Interstitial Pd in ZrSiO4 in I41/amd (in the lowest form on its migration path) was studied in HSE06 (remark: a rival form or path lies close; not checked against measurements), where its lowest principal value of the force dipole tensor at defect charge q = 0 (positive when it dilates the crystal) equals 11.6 eV, its median of the three elastic dipole tensor eigenvalues for the defect with charge 0 (positive when the crystal tends to expand) equals 15.0 eV and its maximum eigenvalue of the elastic dipole tensor Pij for q = 0 (positive = expansive) equals 17.6 eV. Within TASK, V_Ga near the interface of SiO2 on the polar faces of Al0.25Ga0.75N (5.8 Å into the Al0.25Ga0.75N from interface 1, the metal face, (0001), of Al0.25Ga0.75N against SiO2, at a site bonded to 4 N) (remark: one site in one model; the defect moves or rebonds away from this site; not converged with the cell's size; a broken-symmetry spin state; the same calculation in HSE06 missed its lab check) is found to have an effective correlation energy U_eff at charge state +1 of -0.12 eV. A complex of C replacing O and C replacing O (C_O–C_O) in polar orthorhombic hafnium(IV) oxide in Pca21, No. 29 (charge -2, at a 3-fold site of O and a 4-fold site of O, C1 symmetry) was studied in PBEsol at r2SCAN's lattice, where its bond length r(C–C) in the defect center equals 1.518 angstrom. Within HSE06 ΔSCF on r2SCAN+rVV10 geometries, a surface O atom (bonded to Ga, and to Si of the adsorbate; 0.5 Å above the adsorbate-free surface's top heavy atom) beside reacted SiH2I2 (split into SiH2 (on O) and 2 × I (on Ga)) on clean β-Ga2O3(010) surface (coverage 0.73 per nm²) (remark: its lab check passed, but had no case like this; the surface is metastable, as it has a lower form; other products may be lower) is found to have an O 1s BE (vs. E_vac of the adsorbate-free surface, one-point calibration to experiment) of 537.28 eV and an O 1s core-level shift with respect to the substrate line of 0.99 eV. Within transition-state theory with Eckart tunneling on PBE0-D3(BJ)//ωB97X-D3(BJ), the gas-phase abstraction Ga(C2H5)3 + O → Ga(C2H4)(C2H5)2 + OH (remark: in ωB97M-V at 300 °C it's limited by collisions, so only an upper bound; overstated, as the saddle lies below the reactants; the pair may be trapped as a complex) is found to have a log10 rate constant (cm3 molecule-1 s-1, 100 °C, high-P limit) of -9.2, a log10 rate constant (cm3 molecule-1 s-1, 200 °C, high-P limit) of -9.2, a log10 rate constant (cm3 molecule-1 s-1, 300 °C, high-P limit) of -9.1 and a log10 rate constant (cm3 molecule-1 s-1, 400 °C, high-P limit) of -9.1. Within r2SCAN+rVV10, a C atom (in a molecule with no bond to the surface; bonded to 2 H and 2 C; one of 2 alike) of intact adsorbed butanal on hydroxylated α-Al2O3(0001) termination with 15.3 μ-OH/nm² (coverage 0.73 per nm²) is found to have a C–H bond length of 1.09 angstrom, a length of the C–C bond of 1.52 angstrom and a vertical distance above the highest heavy atom of the adsorbate-free surface of 3.2 angstrom. Ag interstitial migration in RuSi (ruthenium monosilicide) in Pm-3m, No. 221 was studied in RPBE on r2SCAN geometries (remark: not checked against measurements; sensitive to the numerical settings), where its migration energy for three-dimensional diffusion equals 1.54 eV and its solution energy at the highest saddle point, relative to bulk Ag equals 9.16 eV. Within transition-state theory on HSE06-D3(BJ)//r2SCAN+rVV10, the reaction O-H* + O-Sb(OEt)2* → (O)2Sb(OEt)* + EtOH (later ligand exchange; following O-H* + Sb(OEt)3 → O-Sb(OEt)2* + EtOH; the grafted Sb is bonded to one O of the surface) on amorphous SiO2 with 4.1 OH per nm² (1.45 nm² cell) (remark: r2SCAN+rVV10 missed its lab check on barriers; one patch of a glass that a learned potential made; the products lie above the transition state) is found to have a log10 of the rate coefficient for crossing the barrier, in s⁻¹, at 100 °C of 3.6, a log10 of the rate coefficient for crossing the barrier, in s⁻¹, at 200 °C of 5.5, a log10 of the rate coefficient for crossing the barrier, in s⁻¹, at 300 °C of 6.8 and a log10 of the rate coefficient for crossing the barrier, in s⁻¹, at 400 °C of 7.6. amorphous Ni55W45 with one Ni atom replaced by Au (mean over sites) was studied in r²SCAN (remark: not checked against measurements; a learned potential made the glass), where its substitution energy with bulk Au and bulk Ni as reference states equals 1.16 eV. Within ωB97M-V/SMD//B3LYP-D4, Si–Si bond rupture in aqueous medium with F⁻ as the etching species (silicon represented by the cluster SiF3–SiH2SiH3) (3 further explicit waters, etchant at 1 mol/L, associative path) (remark: this method missed its lab check) is found to have a relative free energy ΔG of the adduct IM1 at 25 °C (separated reactants taken as zero) of -28.1 kJ mol⁻¹, a free energy of the second transition state (formation of the Si–O bond) relative to the isolated reactants at 25 °C of -7.3 kJ mol⁻¹, a ΔG(IM2) relative to isolated reactants (adduct, T = 25 °C) of -13.5 kJ mol⁻¹, a ΔG of the third saddle point relative to separated reactants, breaking of the Si-Si bond, 25 °C of 40.5 kJ mol⁻¹, an INT3 free energy at 25 °C referenced to infinitely separated reactants (after bond scission, with a new group on the reaction center) of 19.7 kJ mol⁻¹ and a Gibbs free energy of the fourth transition state (2 H transfers) relative to the separated reactants at 25 °C of 19.9 kJ mol⁻¹. Within LAK on r2SCAN geometries, an O atom (bonded to 2 In and 2 Zn; to 2 In and 1 Zn without the defect; 3.12 Å from the defect) at interstitial H (charge -1; as H on metal; nearest metals Zn at 1.6 Å, Zn at 2.2 Å, Zn at 2.7 Å, In at 2.8 Å and Zn at 3.0 Å) in non-crystalline In-Zn oxide of metal composition In:Zn = 2:1 (remark: such values missed their lab check; a learned potential made the glass; usually not the lowest form at this charge; includes a lasting rearrangement of the glass) is found to have an oxygen-17 quadrupolar coupling C_Q of 3.57 MHz. the dissociation of adsorbed N2O into N2* and O* on Ru(0001) bearing 1.3 1,5-cyclooctadiene per nm² (1.59 nm² cell, cod: 1,5-cyclooctadiene) was studied in harmonic transition-state theory on r2SCAN+rVV10//rev-vdW-DF2 (remark: the same calculation in rev-vdW-DF2 missed its lab check on clean surfaces' barriers), where its log10(kf/s⁻¹) at 200 °C equals 11.7, its log10(kf/s⁻¹) at 300 °C equals 12.0, its log10(kf/s⁻¹) at 400 °C equals 12.2, its log10 of the reverse reaction rate per site in s⁻¹ at unit coverages and 300 °C equals -13.3 and its decadic logarithm of the reactive sticking coefficient at 300 °C in the absence of blocking by the layer equals 0.0. Within HSE06, interstitial H near the interface of SiO2 on relaxed Si0.25Ge0.75(001) (5.7 Å into the amorphous SiO2 from interface 2, bonded to 1 O at charge +1, bonded to 1 Si at charge -1) (remark: one site in one model) is found to have a spin-only total magnetic moment of the supercell, charge state 0 of 1 Bohr magnetons, an atomic charge of H in the intrinsic atomic orbital basis, charge state 0 of 0.00 e and a peak single-atom spin from Hirshfeld population analysis, on H, in the 0 charge state of 0.80 Bohr magnetons. Within HSE06+D3(BJ), a regular Sn-Al bond with added 2 H near the interface of amorphous Al2O3 on SnO(001) (0.7 Å into the SnO from interface 1) (remark: one site in one model; the passivant doesn't stay bonded at the defect; the defect moves or rebonds away from this site) is found to have a spin-only total magnetic moment of the supercell, charge state +2 of 0.00 Bohr magnetons. Within PBEsol on r2SCAN+rVV10 geometries, rutile-phase TiO2 doped substitutionally with 1 In in place of Ti and interstitially with 1 Li per 16 formula units (lowest arrangement found, stress-free, space group P1, the ideal rutile cell's axes a ≤ b) (remark: this method missed its lab check; the rutile cell can't hold a distortion that may lower it) is found to have an optical relative permittivity parallel to a of 6.74, a high-frequency relative permittivity ε∞ in the b direction of 6.80 and an ε∞ (E ∥ c) of 8.06. Within B3LYP-D4/C-PCM with no outer waters, the aqueous species WO2(C3H2O4)2²⁻ (distorted octahedral, singlet, ligand bound by 4 carboxyl O; ligand, in any protonation state: malonate) is found to have a shortest distance from W to a coordinated carboxyl O atom of 2.003 angstrom, a maximum W–O(carboxyl) bond distance of 2.159 angstrom and a length of the terminal W–oxo bond of 1.741 angstrom. Within CCSD(T)//ωB97X-D3(BJ), the gas-phase dissociative electron attachment e⁻ + FeCp(NH2) → Fe(NH2) + Cp⁻ (remark: not checked against measurements; a ground state's spin is unsure) is found to have a reaction threshold energy from thermochemistry at 0 K of 2.11 eV. F-doped cubic SrTiO3 (Pm-3m) with 4.17% of the O sites substituted (2.1×10²¹ cm⁻³) (periodic array of neutral dopants, at the undoped r2SCAN lattice, no spin-orbit coupling) was studied in LAK on r2SCAN geometries (remark: not checked against measurements; forms that distort the whole host were lower), where its shift on doping of the fourth-lowest level into which the valence band edge splits equals 0.006 eV and its spectral weight of the fourth-lowest level into which the valence band edge splits equals 33 %. S substituting for Si at the coincidence interface of tetragonal MoSi2(110) with bcc Ta(110) (substituting on the most open Si site, one solute atom per 1.06 nm², matched at 3:7 surface cells, rotated by 24.7°, Ta strained by 1.4% and -3.1%) was studied in r²SCAN (remark: not checked against measurements; an idealized interface, with no sites tried inside the Ta), where its impurity segregation energy with respect to a substitutional lattice site in bulk MoSi2 (negative if bound) equals -0.86 eV. Within binary-encounter-Bethe (BEB) theory on G0W0 levels//ωB97X-D3(BJ), gaseous C6H5Cl (name: chlorobenzene) (remark: not checked against measurements) is found to have an electron-impact total ionization cross section (TICS) at 10 eV of 0.181 Å², an electron-impact total ionization cross section (TICS) at 12 eV of 0.867 Å², an electron-impact total ionization cross section (TICS) at 15 eV of 2.70 Å², an electron-impact total ionization cross section (TICS) at 20 eV of 6.39 Å², an electron-impact total ionization cross section (TICS) at 30 eV of 11.8 Å² and an electron-impact total ionization cross section (TICS) at 50 eV of 16.1 Å². the aqueous reduction half-cell reaction [PtCl2(OH)2(H2O)2] + 2 e⁻ ⇌ [PtCl2(OH)2]²⁻ + 2 H2O was studied in PBE0-D3(BJ)/SMD//B3LYP-D4 with no outer waters and a literature proton hydration energy (remark: the same calculation in ωB97M-V/SMD missed its lab check; the method's mean absolute error on like measurements is 0.38 V), where its standard reduction potential vs. SHE equals 0.66 V. A Si atom (bonded to 1 H at 1.79 Å and 4 C at 1.90 to 1.95 Å; bonded to the added H; 5.8 Å into the 4H-SiC from the interface at the Si face (0001) of 4H-SiC) at interstitial H (charge -1; 5.2 Å into the 4H-SiC from the interface at the Si face (0001) of 4H-SiC) in a stack of Al2O3 on (0001) 4H-SiC was studied in HSE06 ΔSCF (remark: atoms' shifts narrowly missed their lab check; one small model of the interface; the frozen core made Si's shifts 12% too large in test molecules), where its Si 2p BE shift (reference: mean peak position inside defect-free 4H-SiC) equals -0.52 eV. Within optB88-vdW//rev-vdW-DF2, the formation of CH3* and SiH3* from SiH3CH3* on (10-11)-oriented hexagonal MoSi2 with a terminating Si layer (remark: not checked against measurements) is found to have a reaction energy with each species adsorbed separately of -0.57 eV. Ni on La's site in hexagonal La2O3 in P-3m1 (charge 0, spin 3/2, about C3v symmetry, nucleus: O with 1 Ni at 1.86 Å and 3 La at 2.53 to 2.59 Å, 1.86 Å from the atom with the most spin, mean of 3 alike) was studied in HSE06, where its isotropic hyperfine parameter a for ¹⁷O equals -16.0 MHz, its electron–nuclear dipolar coupling constant T for ¹⁷O (A∥ = A_iso + 2T) equals 5.89 MHz, its oxygen-17 quadrupole coupling constant (QCC) equals -3.70 MHz, its quadrupolar asymmetry parameter ηQ equals 0.52, its net spin within the atom's Voronoi cell equals 0.238 electrons and its atomic s spin population ρs (PAW sphere) equals 0.007 electrons.